First-principles data

We ran r2SCAN + one-dimensional multiphonon theory with HSE06 coupling on a Ti dopant on a B site (Ti_B) in boron nitride (BN) (F-43m) (net spin moment: 1 μB for charge 0, 2 μB for charge -1) (remark: such values missed their lab check badly, and real capture can be far faster) and found that its σn (direct multiphonon, 300 K, q = 0) is 7.5e-18 cm². When a shorted capacitor of polar (Pca21) HfO2 (111) between Ru(0001) electrodes (6 cation planes thick, hcp Ru strained to fit the film, abrupt single-domain model, polarization counted from cubic fluorite, with 1/2 O added and 1/2 H added for each outermost cation at its top interface, polarized toward the top interface, at the interface that the polarization points toward) is calculated with r2SCAN+rVV10 (remark: not checked against measurements), the maximum height of the film's O atoms above its outermost cation plane is 2.01 Å. We ran r2SCAN+rVV10 on the removal of one surface atom as ZrCl(g) on bare ZrN(100) following chlorine adsorption, 7.2 × 10¹⁴ cm⁻² Cl added (simulation cell with a 0.84 nm² cross-section parallel to the surface) (remark: not checked against measurements; an upper bound) and found that its energy cost of removal at the easiest site found, with any ligands abstracted from the surface is 7.91 eV. When the reaction SiH4* → SiH3* + H* on Ni/Si-terminated NiSi(111) precovered with 2.6 PF3 per nm² (1.16 nm² cell) is calculated with optB88-vdW//rev-vdW-DF2 (remark: the same calculation in rev-vdW-DF2 missed its lab check on clean surfaces' barriers), the Ea from the adsorbed reactant is 0.32 eV, the reverse activation barrier from the separately adsorbed products is 1.63 eV and the apparent activation energy relative to the gas-phase reactant is -0.06 eV. We ran GGA-PBEsol on the band of the bend of NH bonded to two Si (the lower in wavenumber of 2 such; one mode per cell) at the reacting site after the step N-H* + SiHCl3 → N-SiHCl2* + HCl on (0001) face of beta-Si3N4 carrying 6.0 NH2 sites and 6.0 NH sites per nm² (cell covering 1.5 square nanometres) (remark: not checked against measurements; the product may have lower forms; rough, from few k-points) and found that its IR intensity per cell summed over both in-plane directions is 130 km/mol. When Si migration by the vacancy mechanism in NiAl (Pm-3m) (starting from Si on Ni's site and a vacancy of Ni, whose lowest pair has Si moved to Al's site) is calculated with r²SCAN (remark: this method missed its lab check; an upper bound), the activation energy of diffusion at a fixed vacancy concentration is 1.97 eV. We ran LAK on r2SCAN geometries on a Zn atom (bonded to 4 O; 3.37 Å from the defect) at interstitial H (charge -1; as a hydroxyl; nearest metals Zn at 2.6 Å, In at 2.7 Å, Ga at 2.8 Å, Zn at 2.8 Å and In at 2.8 Å) in amorphous InGaZnO_x (In/Ga/Zn molar ratio 5/1/6) (remark: such values missed their lab check; a learned potential made the glass; it may ionize in a larger cell; metals trap two of the electrons, and in HSE06 such forms are almost never as stable as charge +1) and found that its zinc-67 quadrupolar coupling C_Q is 21.0 MHz. When the gas-phase reaction MoOF4 + CH3CH(CH3)OH → MoO(CH3CH(CH3)O)F3 + HF is calculated with transition-state theory with Eckart tunneling on PW6B95-D3(BJ)//ωB97X-D3(BJ) (remark: the same calculation in ωB97M-V missed its lab check on rates), the log₁₀ of the rate coefficient in cm³ molecule⁻¹ s⁻¹ at 100 °C in the high-pressure limit is -15.8, the log₁₀ of the rate coefficient in cm³ molecule⁻¹ s⁻¹ at 200 °C in the high-pressure limit is -15.6, the log₁₀ of the rate coefficient in cm³ molecule⁻¹ s⁻¹ at 300 °C in the high-pressure limit is -15.5 and the log₁₀ of the rate coefficient in cm³ molecule⁻¹ s⁻¹ at 400 °C in the high-pressure limit is -15.4. We ran RPBE//rev-vdW-DF2 on HCOOH on (111)-oriented rhodium with a preadsorbed MeCp density of 1.9 × 10¹⁴ cm⁻² (1.57 nm² of surface per periodic cell) (remark: the same calculation in rev-vdW-DF2 missed its lab check on clean surfaces; an adsorbed state may be short-lived; the clean surface's cell may differ in width) and found that its change in adsorption energy relative to the clean surface (positive = weaker binding) is 0.27 eV. We ran ωB97M-V/SMD//B3LYP-D4 on the aqueous cleavage of the Si-As bond of SiH2(OH)-AsH2 (a cluster model of arsenic-doped silicon) by HF2⁻ with NH4⁺ (3 additional explicit water molecules, 1 M preassociated etchant, associative pathway) (remark: this method missed its lab check; the change with temperature is unreliable) and found that its free energy of activation ΔG_act (80 °C, max. rise from reactants or any prior minimum) is 61.4 kJ/mol and its log10 of the reaction rate per bond in 1/s from the Eyring equation at 80 °C with the preassociated etchant complex at 1 M is 3.8. We ran r2SCAN on HSE06 geometries on Be on Ga's site next to Mg on Ga's site in wurtzite GaN (P63mc) (charge -1, spin 1/2, about C1 symmetry, nucleus: Ga with 4 N at 1.94 to 1.96 Å, 3.44 Å from the atom with the most spin) (remark: the isotropic part lacks core polarization; in a test radical the isotropic part was over 25% off the all-electron value) and found that its Fermi contact term for ⁶⁹Ga is -23.4 MHz and its dipolar hyperfine coupling T(⁶⁹Ga) (A∥ = A_iso + 2T) is 0.56 MHz. We ran r2SCAN+rVV10 on diamond(100)-(2×1), with one H on each dimer atom, after adsorbing 3.0 HF per nm² (1.01 nm² cell) (remark: a rebuilt layer, which a real surface needn't reach; this method missed its lab check on level shifts) and found that its vacuum level offset between the modified and unmodified surfaces (modified minus unmodified), referenced to the bulk-like region of the slab is 0.77 eV. We ran PBEsol ΔSCF on r2SCAN+rVV10 geometries on a surface Hf atom (bonded to 6 O, and to C of the adsorbate; 1.6 Å below the adsorbate-free surface's top heavy atom) beside the adsorbed product of the step O-H* + AlMe3 → O-AlMe2* + CH4 on OH-terminated m-HfO2(-111) (terminal OH: 2.3 nm⁻², bridging OH: 2.3 nm⁻²) (adsorbed at a surface density of 0.76 × 10¹⁴ per cm²) (remark: its lab check passed, but had no case like this; its calibration, in a metal, may not carry over; the product may have lower forms; less sure for a transition metal in a compound) and found that its Hf 4f7/2 binding energy (referenced to the vacuum level of the adsorbate-free surface, calibrated to one measured line) is 21.17 eV. We ran r²SCAN on the F-43m GaAs host with thallium incorporated at 3.12% of the gallium lattice positions (6.9×10²⁰ cm⁻³) (neutral dopants in a periodic supercell, undoped r2SCAN lattice parameters) (remark: not checked against measurements) and found that its calculated shift in band-gap energy when only the dopants' lattice strain is included is -0.075 eV. When a Ga atom (bonded to 4 O; 3.84 Å from the defect) at interstitial H (charge -1; as H on metal; nearest metals Ga at 1.8 Å, In at 1.9 Å, Ga at 2.8 Å, Ga at 3.0 Å and Zn at 3.2 Å) in amorphous InGaZnO_x (In/Ga/Zn molar ratio 1/4/1) is calculated with r²SCAN (remark: not checked against measurements; a learned potential made the glass; usually not the lowest form at this charge; without the cell's charged background, about 0.2 eV higher per unit of positive charge; with the core hole its sign may differ), the ΔEB(Ga 1s, initial state) with respect to the pristine-film Ga average is -0.72 eV and the ΔEB(Ga 1s, initial state) with respect to the same site in the defect-free cell is -0.27 eV. We ran r²SCAN on a Na dopant on a Ta site (Na_Ta) in tantalum nitride (TaN) (P-62m) (lowest-energy inequivalent site) (remark: not checked against measurements; may not be converged with the cell's size) and found that its defect formation energy of dissolved Na, chemical potentials fixed by bulk Na and bulk Ta is 1.93 eV. When [TiF(OH)4]²⁻ in aqueous solution (trigonal-bipyramidal coordination, one unpaired electron) is calculated with ωB97M-V/SMD//B3LYP-D4 with no outer waters, the HOMO energy is -6.223 eV, the LUMO energy (may be a diffuse state) is 0.880 eV, the solvation energy from a continuum solvent model is -921.2 kJ/mol and the magnitude of the dipole moment with the center of mass as origin is 1.73 D. We ran r²SCAN on H trapped at a vacancy of B in hafnium diboride (HfB2) (P6/mmm) (H in 1-fold B coordination) (remark: not checked against measurements) and found that its Eb of interstitial H to the vacancy (no ZPE, Eb > 0 for attraction) is 1.93 eV and its interstitial H–vacancy binding energy including zero-point energy (positive = attractive) is 2.01 eV. We ran DD-r2SCAN on a Ta dopant on a Ga site (Ta_Ga) in gallium arsenide (GaAs) (net spin moment: 0 μB for charge +2, 1 μB for charge +1) (remark: such barriers missed their lab check, and real ones can be far lower) and found that its classical hole-capture energy barrier from the crossing of the configuration-coordinate curves, initial charge +1 is 0.01 eV and its Marcus barrier for valence-band hole capture by the +1 charge state is 0.00 eV. We ran HSE06 on r2SCAN geometries on an extra Y atom in amorphous ZrO2 (charge +3, mean over cells) (remark: not checked against measurements; a learned potential made the glass; a lower path may be missing) and found that its Em (10 Å, from lowest-energy site) is 4.65 eV. When an O atom (bonded to 1 In and 2 Ga; 3.24 Å from the defect) at interstitial H (charge -1; as a hydroxyl; nearest metals Ga at 2.4 Å, Ga at 2.5 Å, In at 2.6 Å, Ga at 3.0 Å and Ga at 3.1 Å) in amorphous In-Ga oxide (In:Ga = 1:5) is calculated with LAK on r2SCAN geometries (remark: such values missed their lab check; a learned potential made the glass; metals trap two of the electrons, and in HSE06 such forms are almost never as stable as charge +1), the ¹⁷O C_Q is 4.87 MHz. When Ge on Si's site at the C core of the Frank partial of vacancy type in silicon carbide (SiC) (P6_3mc) (4H polytype, b = 1/4[0001], u = ⟨11-20⟩, stacking-fault plane (0001), lowest-energy core model found, linear defect density 1 per 12.3 Å) is calculated with r²SCAN, the distance between germanium and its closest atom in the bulk, charge 0 is 1.96 Å, the Lowdin charge of Ge, bulk defect in charge state 0 is 0.89 e and the relaxation volume Ω_rel in the bulk for charge state 0 is 3.0 Å^3. We ran G0W0@ωB97X-D3(BJ)//ωB97X-D3(BJ) on gaseous WSF4 (name: tetrafluorosulfidotungsten) (remark: not checked against measurements) and found that its ionisation energy of occupied level 13, counted from the highest, degenerate levels grouped is 37.4 eV. When CH3 adsorbed on the silicon-terminated (112) face of tetragonal WSi2 already carrying 14.5 silicon adatoms per square nanometer (1.24 nm² of surface per periodic cell) is calculated with RPBE//rev-vdW-DF2 (remark: the same calculation in rev-vdW-DF2 missed its lab check on clean surfaces; the surface itself rearranges; an adsorbed state may be short-lived; the search may have missed a lower arrangement of the layer), the E_ads (negative if bound) is -2.69 eV and the change in adsorption energy relative to the clean surface (positive = weaker binding) is -0.15 eV.